At the RPA@PBEsol level, HfFe<sub>5</sub> (space group F-43m, no. 216) (remark: doubtful: it includes the strain energy of another functional's geometry) shows a formation energy per atom of -0.2 eV atom⁻¹.
At the r2SCAN level, HfGeSe<sub>4</sub> (space group I4<sub>1</sub>/a, no. 88) shows a formation energy per atom of -0.7 eV atom⁻¹.